Formula & Case & Theory & Remark & Lower limit of log10 of the uptake rate on oxidised Cu over that on SiO2 at 150 °C & Lower limit of log10 of the uptake rate on oxidised Cu over that on SiO2 at 250 °C & Upper limit of lg(R_Cu,ox/R_SiO2) at T = 150 °C & Upper limit of lg(R_Cu,ox/R_SiO2) at T = 250 °C \\
\hline
Cu2O(100) with 5.6 bridging OH per nm² (a model of copper's native oxide) versus amorphous SiO2 with 4.1 OH per nm² & initial uptake of HfCl4 after the inhibitor butanethiol (100 Pa; a layer with a one-molecule gap in each cell wherever it stays), precursor at 10 Pa & transition-state theory on rev-vdW-DF2//r2SCAN+rVV10 (no better than guessing on published processes) & this method missed its lab check on sticking probabilities; first steps on ideal surfaces, not a film's selectivity; one patch of a glass that a learned potential made; the limits are for a further step that takes 1 s or no time; the slab has a lower form; this approach missed its lab check on selectivity & -14.8 & -12.4 & -13.3 & -11.2 \\